According to HSE06, a (110) slab of FeMn2Sn [F-43m, No. 216] (film thickness 4.2 Å) (remark: doubtful) has a work function of 4.23 eV.
According to r²SCAN, a Zn_Cu center (next to 6 Cu and 6 Ni) in CoCu2Ni [P-6m2, No. 187] (x_Zn = 6.25%) has a density of states within about 0.4 eV of the Fermi level of 0.699 states/eV per atom, a spin polarisation near the Fermi level of -48.89 %, a net spin moment of the cell of 17.53 μB and a largest spin moment on one atom of 1.923 μB.